First-principles data

Task: estimate the DFT (PBE) result for BaZrAl4Ge4 (P2/m).
Answer: DOS within ~0.2 eV of E_F 0.435 states/eV per atom

Q: What does DFT (PBEsol) give for GaAl (No. 166) (biaxially strained by -3% in the (10-10) plane)?
A: The DOS within ~0.2 eV of E_F is 0.373 states/eV per atom and the average in-plane stress (σ_xx + σ_yy)/2 (tensile > 0) is -2.029 GPa.

Task: estimate the PW91 result for TaNi3 (No. 139) (cell parameters taken from TaPd3).
Answer: DOS within ~0.2 eV of E_F 0.489 states/eV per atom, avg. Fermi velocity v_F 3.642 10⁵ m/s and maximum spin magnetic moment on a single atom 0.000 Bohr magnetons

Q: What does rev-vdW-DF2 give for Ga4N3Sb (P3m1) (at 1 GPa)?
A: The DOS within ~0.2 eV of E_F is 0.141 states/eV per atom.